Computed values

Crystal	Symmetry	Case	Theory	Electron affinity χ [eV]	experimental value
cubic perovskite HgCsF3 (210)	Pm-3m	half a plane of CsF termination above HgF2, from the bulk band edges	HSE06	3.98	-
Zn3TeS2 (101)	Cc	Zn termination above ZnTeS2, from the bulk band edges	r2SCAN	3.74	-
Lu2WO6	P2/c	(10-1) surface, ending in 2 O over W, from the bulk band edges	r2SCAN	4.33	-
AuCsCl4 (001)	C2/c	half a plane of Cs termination above Cl, from the bulk band edges	r2SCAN+rVV10	4.48	-
pseudocubic Si3P4 (110)	P-43m	SiP2 termination above P, from the bulk band edges	HSE06	4.98	-
YSc3B4O12 (11-2)	P-1	4 O termination above YSc3B4O4, from the bulk band edges	HSE06	1.91	-
TiCrIn2F8 (-111)	P-1	F termination above F and F, from the bulk band edges	r2SCAN+U+rVV10	3.61	-
wurtzite GaP (21-30)	-	GaP termination above GaP, from the bulk band edges	r2SCAN	3.61	GaP (F-43m): electron affinity = 4 eV (300 K)